Computed values

## monoclinic TiPdPt2Si4 (#6)
GGA-PBE results
DOS within ~0.2 eV of E_F: 0.582 states/eV per atom

## hexagonal WSbBr (#187)
DFT-LDA results
DOS within ~0.2 eV of E_F: 0.804 states/eV per atom